When a free-standing (100) slab of tetragonal (P42/nmc) HfO₂ with 8 cation layers (indexed in a 3.6 × 3.6 × 5.2 Å basis, double-sided replacement of oxygen with NH, 1 per side per 37 Å² cell) is calculated with HSE06 on r2SCAN+rVV10 geometries (remark: not checked against measurements; it may have no barrier to the lower form; only metastable), the surface energy γ (mean of both faces, relative to the crystal and free NH3 and H2O at 0 K) is 1.92 J m-2 and the formation energy relative to bulk monoclinic P21/c and gas-phase NH₃ and H₂O at 0 K is 706.2 meV per cation. When a free-standing (100) film of 5 cation layers cut from tetragonal (P42/nmc) ZrO2 (indexed on a 3.6 × 3.6 × 5.2 Å cell, bare) is calculated with PBEsol on r2SCAN+rVV10 geometries (remark: not checked against measurements; it may have no barrier to the lower form; only metastable), the surface energy γ (mean of both faces) is 1.51 J m-2, the energy difference E − Em (m: bulk monoclinic P21/c phase) is 785.8 meV per cation and the magnitude of the vacuum potential step across the slab is 0.00 eV. We ran one-shot HSE06 on r2SCAN+rVV10 orbitals and geometries on a free-standing (211) film of 5 cation layers cut from antipolar orthorhombic (Pbca) Hf0.5Zr0.5O2 (indexed on a 10.0 × 5.2 × 5.1 Å cell, Hf and Zr in alternate planes, with 4 × (O replaced by 2 F) on each face per 90 Å² cell) (remark: not checked against measurements) and found that its surface energy γ (mean of both faces, relative to the crystal and free HF and H2O at 0 K) is -0.19 J m-2, its formation energy relative to bulk monoclinic P21/c and gas-phase HF and H₂O at 0 K is 1.3 meV per cation, its energy of the uncleaved crystal above the bulk monoclinic phase (space group P21/c) is 54.8 meV per cation, its reaction energy relative to the bare film per O replaced by 2 F, consuming HF and releasing H₂O (negative if favorable) is -1.946 eV and its ionisation energy minus that of the adsorbate-free film (taken from the bulk valence band edge, mean of both sides) is 0.81 eV. Measurements on Co (Fm-3m) find a mean surface energy of 1.95 J/m² (solid at melting point). We ran LDA on rescaled PBEsol geometries on a (331) slab of cobalt in Fm3̄m, no. 225 (off-cut from (111), not reconstructed) (remark: not checked against measurements) and found that its surface energy γ is 3.11 J m-2. When an isolated (011̄1)-oriented La₂O₃ film with 6 cation layers, taken from the hexagonal P-3m1 structure (clean surfaces, biaxial strain ε = +2%, indices of the 3.9 × 3.9 × 6.1 Å bulk cell) is calculated with r2SCAN+rVV10 (remark: not checked against measurements), the surface energy γ (mean of both faces, relative to the equally strained crystal) is 0.96 J m-2, the energy relative to the bulk hexagonal (P-3m1) phase without strain is 294.8 meV per cation, the energy of the equally strained crystal that it was cut from relative to the bulk hexagonal (P-3m1) phase without strain is 10.6 meV per cation and the magnitude of the vacuum potential step across the slab is 0.00 eV. When a free-standing (111) film of 5 cation layers cut from cubic (fluorite, Fm-3m) CeO2 (with 3 HCl taken up on each face per 51 Å² cell) is calculated with LDA on r2SCAN+rVV10 geometries (remark: not checked against measurements), the surface energy γ (mean of both faces, relative to the crystal and free HCl at 0 K) is -0.27 J m-2, the ΔE vs. bulk cubic (Fm-3m) fluorite plus isolated HCl at 0 K is -87.1 meV per cation and the E_ads per HCl on the clean slab (negative if exothermic) is -1.372 eV. When a free-standing (100) film of body-centred-tetragonal AlN, space group P42/mnm, 6 cation layers thick (orientation referred to a 5.3 Å × 5.3 Å × 3.1 Å cell, 2×1 periodic cell, after adsorption of 2 HF per 33 Å² on each face) is calculated with r2SCAN on r2SCAN+rVV10 geometries (remark: not checked against measurements), the surface energy γ (mean of both faces, relative to the crystal and free HF at 0 K) is -1.22 J m-2, the energy with respect to bulk wurtzite (P63mc) and gas-phase HF at 0 K is -143.8 meV per cation, the bulk energy of the source polymorph relative to wurtzite (P63mc) is 63.7 meV per cation and the E_ads per HF on the clean slab (negative if exothermic) is -3.039 eV.